Relaxed structures from a DFT study of the Ga vacancy at the perfect basal screw dislocation in GaN (P63mc)

They can include metastable forms and reference structures, such as a clean host or a free molecule. Learned potentials proposed many of the starting structures, and made any amorphous part.

The defect in the dipole's cell (Ga287N288, charge -1), relaxed in r2SCAN:
575
Lattice="16.6421 -15.5336 1.5917 16.5744 15.5336 -1.592 0 0 12.7345" pbc="T T T"
Ga 10.368 8.065 -0.571
Ga 21.434 8.083 -0.588
N 21.437 10.039 -0.529
Ga 12.215 5.492 -0.413
Ga 17.729 5.515 -0.388
N 12.21 7.438 -0.448
N 17.732 7.464 -0.447
Ga 15.892 8.095 -0.405
N 15.898 10.043 -0.377
Ga 12.213 10.665 -0.423
Ga 17.736 10.684 -0.401
N 15.894 4.868 -0.345
N 17.734 12.634 -0.31
Ga 15.894 13.27 -0.254
N 12.198 2.259 -0.203
Ga 15.881 2.918 -0.199
Ga 17.748 0.335 0.027
N 15.921 -0.315 0.089
Ga 12.236 0.315 0.16
N 3.863 2.278 0.225
Ga 29.737 2.912 0.209
N 17.772 -2.893 0.31
Ga 15.932 -2.265 0.275
N 26.013 2.238 0.349
N 12.242 -2.92 0.369
Ga 21.497 -2.251 0.432
N 10.428 -0.326 0.36
Ga 10.411 -2.271 0.509
N 10.401 -5.503 0.616
Ga 7.606 2.905 0.578
N 7.608 4.852 0.641
Ga 26.043 5.487 0.556
Ga 23.318 -4.828 0.785
Ga 24.203 2.89 0.752
N 24.206 4.845 0.805
Ga 24.199 8.084 0.795
Ga 6.7 -4.85 0.892
N 6.689 -2.894 0.94
N 23.312 -2.873 0.874
N 27.024 -5.529 1.041
Ga 9.437 5.487 0.989
N 9.427 7.436 1.005
N 20.493 7.476 1.02
Ga 20.486 5.532 1.08
Ga 18.655 8.102 1.138
Ga 20.504 10.679 1.082
Ga 4.855 -2.271 1.164
Ga 27.03 -2.28 1.225
N 9.388 2.243 1.239
N 20.454 2.302 1.209
N 13.14 4.855 1.197
N 18.65 4.884 1.205
Ga 14.974 5.504 1.239
N 14.971 7.454 1.187
Ga 13.13 8.086 1.151
N 13.136 10.034 1.173
N 18.662 10.051 1.178
Ga 14.971 10.68 1.221
N 28.871 -2.924 1.293
Ga 6.644 0.352 1.318
Ga 18.627 2.935 1.333
N 14.973 12.629 1.325
Ga 18.66 13.27 1.287
N 4.842 -0.32 1.398
N 14.963 2.27 1.412
Ga 13.13 2.908 1.377
N 27.075 -0.335 1.461
N 32.541 -0.314 1.515
Ga 1.151 0.333 1.51
Ga 28.872 0.319 1.523
N 18.671 -0.306 1.642
Ga 20.472 0.371 1.58
N 15.006 -13.256 1.745
Ga 15.007 0.323 1.672
Ga 18.684 -12.604 1.772
N 13.179 -0.323 1.761
N 28.82 2.273 1.796
N 18.7 -10.653 1.926
Ga 15.009 -10.028 1.92
N 15.01 -2.905 1.885
Ga 13.172 -2.272 1.93
Ga 18.704 -2.254 1.892
Ga 9.442 0.314 1.943
Ga 4.795 2.931 1.857
Ga 26.979 2.91 1.928
N 13.174 -10.67 1.968
Ga 20.535 -10.007 2.021
N 15.007 -8.076 1.988
Ga 13.164 -7.449 2.038
Ga 18.698 -7.423 2.022
N 18.705 -5.472 2.005
Ga 15.01 -4.855 1.98
N 20.546 -2.87 2.036
N 6.588 2.241 2.041
N 20.536 -8.058 2.127
N 13.172 -5.498 2.05
Ga 20.548 -4.825 2.104
N 9.461 -2.906 2.139
N 26.991 4.864 2.113
N 9.462 -8.089 2.186
Ga 9.47 -4.857 2.219
Ga 6.659 5.494 2.224
Ga 24.233 -7.433 2.372
N 24.242 -5.477 2.4
N 23.191 2.35 2.406
Ga 23.273 5.512 2.417
N 23.264 7.466 2.401
N 7.633 -5.492 2.457
Ga 7.639 -2.258 2.523
Ga 26.097 -4.879 2.625
Ga 24.294 -2.266 2.553
N 10.381 4.844 2.614
Ga 10.365 8.075 2.614
Ga 21.429 8.099 2.6
N 7.689 -0.316 2.75
N 21.417 4.918 2.666
N 12.206 7.441 2.733
N 17.732 7.464 2.737
N 21.434 10.051 2.655
N 26.116 -2.953 2.775
N 3.922 -2.901 2.754
Ga 10.371 2.901 2.828
Ga 21.377 2.984 2.758
N 15.895 4.867 2.839
Ga 12.213 5.494 2.768
Ga 17.731 5.515 2.8
Ga 15.893 8.095 2.777
N 15.9 10.044 2.804
Ga 12.205 10.674 2.764
Ga 17.737 10.685 2.783
Ga 29.772 -2.268 2.914
N 24.502 -0.443 2.858
N 17.737 12.635 2.872
Ga 15.898 13.271 2.926
Ga 3.905 0.343 3.04
N 12.196 2.258 2.975
N 17.717 2.282 2.954
Ga 15.886 2.916 2.987
N 2.084 -0.313 3.07
N 29.783 -0.318 3.112
Ga 26.146 0.343 3.116
Ga 31.609 0.326 3.128
Ga 23.06 0.562 3.063
N 21.39 -0.286 3.248
Ga 17.781 0.337 3.237
N 17.761 -13.254 3.339
N 15.942 -0.311 3.279
Ga 12.235 0.313 3.334
Ga 15.926 -12.614 3.35
N 3.861 2.277 3.407
Ga 29.745 2.915 3.396
N 15.936 -10.663 3.5
Ga 17.771 -10.017 3.52
N 12.243 -2.917 3.546
N 17.774 -2.887 3.495
Ga 15.935 -2.262 3.46
N 10.426 -0.326 3.539
N 26.042 2.292 3.525
N 21.462 -10.654 3.612
Ga 12.248 -10.032 3.579
N 12.24 -8.079 3.637
N 17.771 -8.068 3.602
Ga 15.931 -7.437 3.579
N 15.937 -5.487 3.574
Ga 12.243 -4.864 3.646
Ga 17.776 -4.839 3.585
Ga 21.497 -2.235 3.645
Ga 21.468 -7.42 3.737
N 21.48 -5.465 3.721
Ga 10.411 -2.271 3.69
Ga 26.064 5.518 3.738
Ga 10.399 -7.443 3.763
N 10.403 -5.491 3.797
Ga 7.605 2.903 3.76
N 7.607 4.85 3.823
N 23.298 -8.09 3.93
Ga 24.222 2.972 3.948
Ga 23.318 -4.809 3.992
N 24.234 4.924 3.971
Ga 24.202 8.087 3.986
Ga 6.7 -4.85 4.077
N 6.689 -2.893 4.123
N 23.307 -2.848 4.126
N 27.017 -5.515 4.229
Ga 9.44 5.48 4.171
N 9.431 7.426 4.185
N 20.494 7.477 4.206
Ga 4.855 -2.272 4.347
Ga 20.491 5.529 4.276
Ga 13.131 8.086 4.331
Ga 18.656 8.102 4.322
N 13.142 10.032 4.349
Ga 20.504 10.681 4.269
Ga 27 -2.263 4.42
N 9.389 2.242 4.421
N 20.459 2.286 4.394
N 13.137 4.856 4.378
N 18.653 4.881 4.39
Ga 14.971 5.505 4.419
N 14.971 7.454 4.368
N 18.662 10.052 4.361
Ga 14.976 10.679 4.402
N 28.849 -2.91 4.484
Ga 6.643 0.35 4.501
Ga 18.644 2.926 4.525
N 14.984 12.627 4.504
Ga 18.662 13.27 4.471
N 4.84 -0.32 4.58
N 14.952 2.27 4.589
Ga 13.123 2.909 4.556
N 27.034 -0.314 4.712
N 32.55 -0.314 4.691
Ga 1.157 0.333 4.689
Ga 28.86 0.322 4.739
Ga 14.985 0.323 4.84
N 15.009 -13.257 4.93
N 13.164 -0.325 4.937
N 18.721 -0.294 4.862
Ga 20.587 0.365 4.9
Ga 18.68 -12.607 4.952
N 28.831 2.275 4.985
Ga 4.793 2.929 5.04
N 18.696 -10.657 5.107
Ga 15.011 -10.027 5.103
N 15.003 -2.909 5.062
Ga 13.167 -2.274 5.111
Ga 18.7 -2.246 5.083
Ga 9.442 0.313 5.124
Ga 26.995 2.92 5.112
N 13.177 -10.667 5.153
Ga 20.532 -10.016 5.201
N 15.008 -8.077 5.17
Ga 13.166 -7.445 5.223
Ga 18.695 -7.43 5.203
N 13.169 -5.496 5.234
N 18.699 -5.481 5.186
Ga 15.007 -4.857 5.161
N 20.528 -2.875 5.225
N 6.587 2.24 5.224
N 20.531 -8.072 5.303
Ga 20.539 -4.831 5.291
N 9.462 -2.905 5.322
N 26.994 4.872 5.301
N 9.474 -8.063 5.369
Ga 9.472 -4.857 5.405
Ga 6.66 5.488 5.408
Ga 24.237 -7.457 5.548
N 23.241 2.367 5.467
N 7.634 -5.488 5.644
N 24.25 -5.513 5.57
Ga 23.278 5.486 5.607
N 23.267 7.455 5.592
Ga 7.639 -2.259 5.707
Ga 26.079 -4.861 5.81
N 10.382 4.841 5.798
Ga 10.367 8.067 5.789
Ga 21.433 8.092 5.786
N 21.435 10.047 5.84
N 3.923 -2.899 5.939
Ga 24.254 -2.175 5.851
N 7.688 -0.317 5.933
Ga 21.47 2.93 5.898
N 21.421 4.9 5.85
N 12.209 7.439 5.915
N 17.731 7.465 5.92
Ga 12.216 10.664 5.942
N 26.08 -2.92 5.975
Ga 10.37 2.899 6.012
N 15.889 4.87 6.02
Ga 12.214 5.492 5.951
Ga 17.726 5.515 5.978
Ga 15.892 8.094 5.96
N 15.901 10.042 5.987
Ga 17.738 10.683 5.967
Ga 29.786 -2.267 6.094
N 17.691 2.281 6.128
N 17.741 12.633 6.056
Ga 15.903 13.269 6.11
Ga 3.906 0.342 6.224
N 12.196 2.256 6.159
Ga 15.869 2.921 6.164
N 2.086 -0.313 6.253
N 29.823 -0.32 6.287
Ga 31.634 0.329 6.306
N 15.892 -0.32 6.447
Ga 17.709 0.335 6.384
Ga 26.163 0.348 6.379
N 17.763 -13.254 6.524
Ga 15.929 -12.613 6.535
Ga 12.232 0.312 6.517
Ga 15.92 -2.269 6.639
N 21.464 -0.304 6.602
N 3.863 2.277 6.592
Ga 29.749 2.918 6.586
N 15.936 -10.663 6.685
Ga 17.772 -10.021 6.704
N 12.243 -2.918 6.73
N 17.752 -2.908 6.668
N 10.424 -0.327 6.723
N 26.075 2.286 6.709
N 21.459 -10.656 6.796
Ga 12.251 -10.029 6.767
N 12.243 -8.077 6.822
N 17.77 -8.072 6.786
Ga 15.928 -7.441 6.764
N 15.928 -5.493 6.758
Ga 12.243 -4.866 6.831
Ga 17.767 -4.854 6.764
Ga 21.455 -2.248 6.844
N 24.474 -0.4 6.827
Ga 21.456 -7.45 6.917
N 21.452 -5.509 6.899
Ga 10.41 -2.272 6.874
Ga 7.606 2.901 6.945
Ga 26.051 5.486 6.93
Ga 10.4 -7.445 6.955
N 10.403 -5.492 6.986
Ga 24.211 2.869 6.996
N 7.608 4.848 7.008
N 23.297 -8.097 7.114
Ga 23.292 -4.897 7.14
N 24.227 4.855 7.167
Ga 24.202 8.078 7.171
Ga 6.701 -4.851 7.263
N 23.238 -2.989 7.259
N 6.69 -2.894 7.309
N 27.025 -5.523 7.395
Ga 9.441 5.478 7.354
Ga 20.492 5.511 7.442
N 9.435 7.425 7.367
N 20.494 7.465 7.39
Ga 4.856 -2.272 7.532
N 20.415 2.273 7.549
Ga 13.132 8.081 7.516
Ga 18.658 8.097 7.506
N 13.144 10.026 7.534
N 18.663 10.047 7.545
Ga 20.504 10.678 7.453
Ga 27.047 -2.267 7.6
N 9.39 2.241 7.607
N 13.137 4.853 7.562
N 18.644 4.888 7.572
Ga 14.97 5.504 7.604
N 14.973 7.452 7.553
Ga 14.978 10.676 7.586
N 28.88 -2.928 7.661
Ga 6.644 0.349 7.685
Ga 13.121 2.907 7.741
Ga 18.617 2.94 7.687
N 14.992 12.622 7.689
Ga 18.663 13.269 7.656
N 4.841 -0.32 7.764
N 14.951 2.269 7.776
N 27.173 -0.338 7.873
N 32.56 -0.315 7.877
Ga 1.164 0.333 7.875
Ga 28.932 0.327 7.92
N 18.54 -0.339 8.022
Ga 14.978 0.32 8.029
Ga 20.305 0.331 7.979
Ga 22.898 0.367 8.026
N 15.015 -13.255 8.117
Ga 18.681 -12.608 8.137
N 13.158 -0.327 8.125
N 28.836 2.277 8.177
Ga 4.795 2.929 8.225
N 13.178 -10.666 8.341
N 18.695 -10.658 8.292
Ga 15.012 -10.028 8.291
Ga 15.005 -4.861 8.347
N 14.999 -2.911 8.25
Ga 13.163 -2.275 8.297
Ga 18.662 -2.284 8.264
Ga 9.442 0.312 8.309
Ga 26.981 2.891 8.311
Ga 20.531 -10.02 8.389
N 15.008 -8.078 8.357
Ga 13.165 -7.449 8.411
Ga 18.69 -7.437 8.389
N 13.167 -5.499 8.421
N 18.685 -5.492 8.372
N 20.489 -2.917 8.409
N 24.495 -0.561 8.443
N 6.588 2.239 8.409
N 20.528 -8.077 8.496
Ga 20.529 -4.853 8.47
N 9.462 -2.907 8.508
N 26.988 4.842 8.498
N 9.47 -8.086 8.555
Ga 9.471 -4.86 8.592
N 23.183 2.233 8.608
Ga 6.661 5.488 8.594
Ga 24.238 -7.461 8.736
N 7.634 -5.495 8.83
N 24.252 -5.515 8.755
Ga 24.27 -2.41 8.848
Ga 23.277 5.465 8.775
N 23.266 7.433 8.775
Ga 7.64 -2.26 8.891
Ga 26.107 -4.905 8.99
N 10.381 4.842 8.984
N 21.422 4.869 9.023
Ga 10.371 8.057 8.978
Ga 21.433 8.086 8.965
N 21.436 10.041 9.023
N 26.123 -2.977 9.141
N 3.924 -2.902 9.124
N 7.689 -0.318 9.117
Ga 21.393 2.915 9.065
Ga 12.215 5.489 9.137
N 12.213 7.434 9.101
N 17.731 7.464 9.105
Ga 15.892 8.094 9.145
Ga 12.219 10.658 9.127
Ga 10.37 2.9 9.198
N 15.888 4.869 9.205
Ga 17.724 5.516 9.163
N 15.9 10.042 9.173
Ga 17.738 10.681 9.151
N 17.741 12.631 9.241
Ga 29.796 -2.274 9.276
N 12.196 2.257 9.346
N 17.695 2.28 9.315
Ga 15.904 13.267 9.296
N 2.089 -0.314 9.441
Ga 26.082 0.242 9.423
Ga 3.908 0.342 9.41
Ga 15.87 2.92 9.35
N 21.433 -0.302 9.506
N 29.849 -0.329 9.48
Ga 31.649 0.328 9.498
N 15.876 -0.322 9.649
Ga 17.685 0.335 9.598
N 17.766 -13.254 9.71
Ga 15.932 -12.613 9.722
Ga 12.232 0.313 9.706
Ga 15.913 -2.271 9.831
N 3.864 2.277 9.778
Ga 29.75 2.915 9.773
N 15.938 -10.663 9.872
Ga 17.773 -10.02 9.891
N 15.926 -5.493 9.945
N 12.241 -2.921 9.918
N 17.746 -2.907 9.871
N 10.424 -0.327 9.909
N 25.996 2.193 9.878
N 21.462 -10.656 9.983
Ga 12.244 -10.041 9.955
N 12.237 -8.087 10.008
N 17.769 -8.072 9.976
Ga 15.928 -7.442 9.95
Ga 12.24 -4.87 10.017
Ga 17.765 -4.854 9.953
Ga 21.48 -2.219 9.961
Ga 10.393 -7.459 10.14
Ga 21.464 -7.44 10.102
N 21.469 -5.494 10.082
Ga 10.41 -2.272 10.059
Ga 7.606 2.903 10.131
Ga 26.025 5.46 10.109
N 10.401 -5.503 10.172
Ga 24.156 2.782 10.206
N 7.608 4.85 10.194
N 23.3 -8.097 10.302
Ga 23.305 -4.861 10.327
N 24.194 4.775 10.339
Ga 6.7 -4.852 10.445
N 23.287 -2.909 10.409
Ga 24.197 8.076 10.35
N 6.69 -2.896 10.493
Ga 9.439 5.48 10.54
N 27.031 -5.538 10.59
Ga 20.491 5.512 10.617
N 9.43 7.428 10.554
N 20.495 7.462 10.568
Ga 20.505 10.677 10.635
Ga 4.856 -2.273 10.717
N 20.45 2.293 10.735
N 13.138 4.854 10.748
N 14.973 7.452 10.738
Ga 13.132 8.081 10.702
Ga 18.658 8.097 10.689
N 13.142 10.026 10.722
N 18.663 10.047 10.73
N 28.882 -2.933 10.841
Ga 27.044 -2.292 10.772
N 9.39 2.243 10.792
N 18.649 4.882 10.753
Ga 14.971 5.504 10.79
Ga 14.975 10.677 10.771
Ga 18.661 13.269 10.841
Ga 6.645 0.35 10.87
Ga 13.124 2.909 10.928
Ga 18.626 2.932 10.87
N 14.983 12.625 10.873
N 27.094 -0.353 10.979
N 4.842 -0.321 10.95
Ga 20.474 0.351 11.035
N 14.954 2.271 10.964
N 32.563 -0.318 11.071
Ga 1.165 0.333 11.064
Ga 28.881 0.312 11.064
N 18.657 -0.309 11.181
Ga 14.976 0.323 11.227
N 15.017 -13.255 11.304
Ga 18.684 -12.606 11.323
N 13.159 -0.326 11.315
N 28.805 2.266 11.346
N 14.999 -2.911 11.442
Ga 18.698 -2.259 11.437
Ga 4.796 2.932 11.409
N 13.179 -10.67 11.528
N 18.699 -10.656 11.478
Ga 15.012 -10.028 11.476
N 15.007 -8.078 11.542
Ga 15.005 -4.86 11.534
Ga 13.163 -2.275 11.485
Ga 9.444 0.314 11.495
Ga 26.946 2.873 11.475
Ga 20.535 -10.013 11.574
Ga 13.162 -7.453 11.594
Ga 18.697 -7.429 11.573
N 13.168 -5.502 11.605
N 18.701 -5.48 11.556
Ga 20.543 -4.831 11.646
N 20.537 -2.88 11.573
N 6.588 2.24 11.594
N 9.456 -8.109 11.74
N 20.534 -8.067 11.681
N 9.462 -2.908 11.692
N 26.973 4.832 11.669
Ga 9.47 -4.86 11.773
Ga 6.661 5.498 11.778
Ga 24.237 -7.447 11.92
N 24.249 -5.495 11.939
N 24.529 -0.45 11.946
N 23.173 2.325 11.937
N 7.633 -5.499 12.011
Ga 24.304 -2.303 12.037
Ga 23.273 5.459 11.956
N 23.269 7.427 11.953
Ga 7.64 -2.259 12.075
Ga 26.103 -4.893 12.173
Ga 23.04 0.465 12.248
N 10.381 4.845 12.169
N 21.411 4.899 12.213
N 26.126 -2.968 12.322
N 3.923 -2.903 12.308
N 7.691 -0.317 12.301
Ga 21.359 2.967 12.287
Ga 10.371 2.902 12.383
Ga 29.785 -2.272 12.459
N 17.713 2.282 12.498
N 2.087 -0.315 12.628
N 29.804 -0.323 12.648
Ga 3.906 0.343 12.594
Ga 26.116 0.282 12.625
N 21.393 -0.299 12.742
Ga 31.621 0.327 12.674
N 17.767 -13.253 12.894
Ga 15.934 -12.612 12.906
N 15.941 -10.662 13.055
Ga 12.233 -10.045 13.132
Ga 17.775 -10.016 13.074
Ga 15.931 -7.438 13.133
N 15.936 -5.488 13.127
Ga 17.776 -4.843 13.134
N 21.463 -10.651 13.167
N 12.232 -8.089 13.19
N 17.773 -8.066 13.157
Ga 12.24 -4.868 13.199
Ga 10.39 -7.458 13.315
Ga 21.468 -7.422 13.286
N 21.477 -5.469 13.266
N 23.301 -8.084 13.486
